With HSE06+D3(BJ), we obtain for C10H4N2S2 (P21/c) (+1% biaxial strain in the (010) plane) a calculated smallest direct gap of 2.730 eV, a hole mass (harmonic mean over directions) of 2.714 m_e, an energy relative to the unstrained cell of 0.135 meV/atom and a mean in-plane stress, positive in tension of 0.135 GPa. With PBEsol, we obtain for K2AuLiTe2 (C2/m) a calculated smallest direct gap of 1.675 eV.